First-principles data

amorphous indium zinc oxide with an atomic In:Zn ratio of 1:5, O atom (neighbours Zn at 1.94 Å (which has 3 O), Zn at 2.00 Å (4 O), Zn at 2.00 Å (4 O), Zn at 2.09 Å (4 O); 2.35 Å from the defect) at an O vacancy (charge +2; the missing O was bonded to 4 Zn; nearest metals Zn at 2.0 Å, Zn at 2.4 Å, Zn at 2.4 Å, Zn at 2.5 Å and Zn at 3.2 Å), broadened by 1 eV, energy scale aligned to the experimental peak of ZnO
functional: r2SCAN with a full core hole
remark: such values missed their lab check; a learned potential made the glass; includes a lasting rearrangement of the glass
O K-edge XANES onset energy at σ = 0.25 Mb: 531.80 eV
E_centroid (O K-edge XAS, 528–548 eV): 538.52 eV
energy of the 1st of 3 peaks in the oxygen K-edge X-ray absorption spectrum: 534.6 eV
O K-edge photoabsorption peak location (no. 2 of 3): 537.9 eV
hν at O K-edge XAS peak 3 of 3: 545.3 eV

amorphous Ga-Zn oxide (Ga:Zn = 5:1), O atom (neighbours Ga at 1.82 Å (which has 4 O), Ga at 1.86 Å (3 O), Zn at 1.95 Å (3 O); 2.93 Å from the defect) at an O vacancy (charge 0; the missing O was bonded to 3 Ga; nearest metals Ga at 1.4 Å, Ga at 1.6 Å, Ga at 2.6 Å, Ga at 3.3 Å and Ga at 3.3 Å), 1 eV broadening, energy scale calibrated to ZnO's measured peak
functional: r2SCAN with half a core hole
remark: such values missed their lab check; a learned potential made the glass; includes a lasting rearrangement of the glass
O K-edge XANES onset energy at σ = 0.25 Mb: 532.78 eV
E_centroid (O K-edge XAS, 528–548 eV): 539.28 eV
energy of the 1st of 3 peaks in the oxygen K-edge X-ray absorption spectrum: 534.7 eV
O K-edge photoabsorption peak location (no. 2 of 3): 538.0 eV
hν at O K-edge XAS peak 3 of 3: 541.2 eV

amorphous indium gallium oxide with an atomic In:Ga ratio of 1:5, O atom (of a hydroxyl; neighbours Ga at 1.84 Å (which has 4 O), Ga at 1.89 Å (5 O); H at 1.027 Å; 1.03 Å from the defect) at interstitial H (charge +1; as a hydroxyl; nearest metals Ga at 2.3 Å, Ga at 2.5 Å, In at 2.8 Å, Ga at 2.8 Å and In at 3.3 Å), broadened by 1 eV, energy scale aligned to the experimental peak of ZnO
functional: LAK with a full core hole on r2SCAN geometries
remark: such values missed their lab check; a learned potential made the glass; includes a lasting rearrangement of the glass
O K-edge XANES onset energy at σ = 0.25 Mb: 533.41 eV
E_centroid (O K-edge XAS, 528–548 eV): 539.96 eV
energy of the 1st of 2 peaks in the oxygen K-edge X-ray absorption spectrum: 535.8 eV
O K-edge photoabsorption peak location (no. 2 of 2): 539.7 eV

a-InGaZnO4 cooled at a rate of 270 × 10¹² K/s, O atom (neighbours Zn at 1.96 Å (which has 4 O), In at 2.03 Å (5 O), In at 2.13 Å (6 O)), sample 6, generated by quenching, no defect introduced, smeared by 1 eV, energy axis anchored to the peak position measured for ZnO
functional: r2SCAN with a full core hole
remark: such values missed their lab check; a learned potential made the glass
O K-edge XANES onset energy at σ = 0.25 Mb: 530.93 eV
E_centroid (O K-edge XAS, 528–548 eV): 538.02 eV
energy of the 1st of 3 peaks in the oxygen K-edge X-ray absorption spectrum: 533.0 eV
O K-edge photoabsorption peak location (no. 2 of 3): 535.7 eV
hν at O K-edge XAS peak 3 of 3: 538.1 eV

amorphous In-Ga oxide (In:Ga = 1:2), O atom (neighbours Ga at 1.85 Å (which has 4 O), Ga at 1.89 Å (5 O), In at 2.28 Å (6 O)), defect-free, quenched sample 1, 1 eV broadening, energy scale calibrated to ZnO's measured peak
functional: LAK with a full core hole on r2SCAN geometries
remark: such values missed their lab check; a learned potential made the glass
O K-edge XANES onset energy at σ = 0.25 Mb: 532.28 eV
E_centroid (O K-edge XAS, 528–548 eV): 538.51 eV
energy of the 1st of 2 peaks in the oxygen K-edge X-ray absorption spectrum: 534.3 eV
O K-edge photoabsorption peak location (no. 2 of 2): 538.6 eV